Computed values

| Compound | Symmetry | Theory | Remark | c11 [GPa] | c12 [GPa] | c13 [GPa] | c33 [GPa] | c44 [GPa] |
|---|---|---|---|---|---|---|---|---|
| MoNbSi | P3m1 | MACE-MPA-0 (machine-learned potential) | - | 186.3 | 99.56 | 142.6 | 241.3 | 17.16 |
| Pb (lead) | I4_1/amd | PET-OMAD-S (machine-learned potential) | doubtful: the cell is unstable against strain in DFT | -70.22 | 154.3 | 20.47 | 69.49 | 0.25 |